First-principles data

GW (G₀W₀@r²SCAN) predicts that Ag$_2$TiCl$_6$ (#148) (in the unit cell of Ag$_2$ZrCl$_6$) has a computed min. direct gap of 3.223 eV.
HLE17 predicts that CaAsO3 (R-3) has a CBM effective mass of 0.42 mₑ.
WC gives AuCu$_2$Mg (#119) a mean atomic volume of 14.3 A^3/atom.
r²SCAN gives LiSb$_3$O$_4$Br$_2$ (#38) a bulk modulus B$_0$ of 53 GPa.
r²SCANh+SOC predicts that SnSi$_4$Ge$_4$C (#8) has a mean atomic volume of 19.8 A^3/atom.
r²SCAN gives pyrite-type GeN$_2$ (#205) an energy at which optical absorption first reaches 10 per micrometre of 3.970 eV, a R(589 nm) of 20.40 %, a real refractive index (589 nm) of 2.648, an extinction coefficient at 589 nm of 0.000, a real refractive index (193 nm) of 3.293 and an extinction coefficient at 193 nm of 1.514.
PBEsol gives WAlO$_4$ (#65) (+1.5% strain applied along the [010] axis) a computed E$_g$ of 0.00 eV.
PET-OMAD-S (machine-learned potential) gives Mg2Hg3S5 (I-4m2) (remark: without LO-TO splitting) a highest Γ-point phonon frequency of 361 cm^-1.